DFT results

According to rVV10, C$_{16}$H$_{10}$ZnN$_4$O$_2$ (P$\bar{1}$, no. 2) has a volume of 10 Å^3/atom.